| Crystal | Symmetry | Method | Result |
|---|---|---|---|
| La₃SbAs₂ | Immm, orthorhombic | r2SCAN+rVV10 | La 5d orbital occupancy per atom 1.9; La 4f orbital occupancy per atom 0.2; band center ε_4f − EF of occupied La states -1.18 eV; Sb 5s orbital occupancy per atom 1.5; band center ε_5s − EF of occupied Sb states -8.35 eV; Sb 5p orbital occupancy per atom 3.8 |
| Hg₃SiSe₂F₆ | P3̄m1, trigonal | r2SCAN+rVV10 | Hg 5d orbital occupancy per atom 9.9; normalized first moment of the occupied Hg 5d projected density of states about the VBM -5.04 eV; Si 3p orbital occupancy per atom 0.6; normalized first moment of the occupied Si 3p projected density of states about the VBM -4.03 eV; Se 4p orbital occupancy per atom 4.5; normalized first moment of the occupied Se 4p projected density of states about the VBM -1.64 eV |
| intermetallic La₅RuPt₂ | C2/m, monoclinic | r2SCAN | La 5d orbital occupancy per atom 2.0; band center ε_5d − EF of occupied La states -2.06 eV; La 4f orbital occupancy per atom 0.2; band center ε_4f − EF of occupied La states -2.13 eV; Ru 4d orbital occupancy per atom 7.4; band center ε_4d − EF of occupied Ru states -2.06 eV |
| intermetallic MgZrPdAu | F4̄3m, cubic | r2SCAN | Zr 4d orbital occupancy per atom 3.2; band center ε_4d − EF of occupied Zr states -2.55 eV; Pd 4d orbital occupancy per atom 9.4; band center ε_4d − EF of occupied Pd states -3.33 eV; Au 5d orbital occupancy per atom 9.6; band center ε_5d − EF of occupied Au states -5.42 eV |
| NiTl₂AsF₆ | P1̄, triclinic | r2SCAN+U | Tl 6s orbital occupancy per atom 1.8; normalized first moment of the occupied Tl 6s projected density of states about the VBM -3.49 eV; Tl 6p orbital occupancy per atom 0.5; normalized first moment of the occupied Tl 6p projected density of states about the VBM -4.26 eV; Ni 3d orbital occupancy per atom 8.1; normalized first moment of the occupied Ni 3d projected density of states about the VBM -3.32 eV |
| Sr₂Ni₃ZnGe₄ (strontium nickel zinc germanide) | P4̄m2, tetragonal | r2SCAN | Ni 3d orbital occupancy per atom 8.9; band center ε_3d − EF of occupied Ni states -1.82 eV; Zn 3d orbital occupancy per atom 9.9; band center ε_3d − EF of occupied Zn states -7.51 eV; Ge 4s orbital occupancy per atom 1.6; band center ε_4s − EF of occupied Ge states -8.66 eV |
| Pr₄N₂Te₃ | Pnma, orthorhombic | r2SCAN+rVV10 | Pr 5d orbital occupancy per atom 1.7; normalized first moment of the occupied Pr 5d projected density of states about the VBM -2.66 eV; N 2p orbital occupancy per atom 3.9; normalized first moment of the occupied N 2p projected density of states about the VBM -2.31 eV; Te 5s orbital occupancy per atom 1.7; normalized first moment of the occupied Te 5s projected density of states about the VBM -10.79 eV |
| intermetallic MgPdGa₆ | C2/m, monoclinic | r2SCAN | Pd 4d orbital occupancy per atom 9.3; band center ε_4d − EF of occupied Pd states -3.87 eV; Ga 4s orbital occupancy per atom 1.2; band center ε_4s − EF of occupied Ga states -6.05 eV; Ga 4p orbital occupancy per atom 2.1; band center ε_4p − EF of occupied Ga states -3.87 eV |
| CaCu3Pt4O12 | Im-3 | r2SCAN | Cu 3d orbital occupancy per atom 9.2; normalized first moment of the occupied Cu 3d projected density of states about the VBM -2.50 eV; Pt 5d orbital occupancy per atom 7.6; normalized first moment of the occupied Pt 5d projected density of states about the VBM -4.24 eV; O 2p orbital occupancy per atom 5.0; normalized first moment of the occupied O 2p projected density of states about the VBM -4.24 eV |
| Mg4In3Ga2 | C2/m | r2SCAN | In 5s orbital occupancy per atom 1.3; band center ε_5s − EF of occupied In states -5.52 eV; In 5p orbital occupancy per atom 2.6; band center ε_5p − EF of occupied In states -3.17 eV; Ga 4s orbital occupancy per atom 1.3; band center ε_4s − EF of occupied Ga states -6.70 eV |
| SrCaGe (strontium calcium germanide) | Pnma, orthorhombic | r2SCAN | Ge 4s orbital occupancy per atom 1.7; normalized first moment of the occupied Ge 4s projected density of states about the VBM -7.20 eV; Ge 4p orbital occupancy per atom 4.5; normalized first moment of the occupied Ge 4p projected density of states about the VBM -0.90 eV |
| intermetallic Y₄CuGa₃ | P4/mmm, tetragonal | r2SCAN | Ga 4p orbital occupancy per atom 2.3; band center ε_4p − EF of occupied Ga states -1.99 eV |